Computed values

- GST-124 (No. 160), freestanding sheet, 1 layer: HSE06 hybrid DFT (remark: doubtful) ionization energy 5.39 eV
- tetragonal rutile stannic oxide(100) slab, 11.9 Å film: PBEsol+D3(BJ) (remark: doubtful: it includes the strain energy of another functional's geometry) surface energy 1.64 J/m2
- ordered In0.25Al0.25Ga0.5As0.75Sb0.25 (No. 8): HSE06 hybrid DFT (remark: doubtful: it includes the strain energy of another functional's geometry) energy of mixing from InGa3As3Sb and InAl3As3Sb in the Cm structure -2.292 meV/atom
- Cs (P63/mmc), (0001) surface, 17.6 Å film: GGA-PBEsol work function 2.09 eV; vs measured: Cs (Im-3m): work function = 2 eV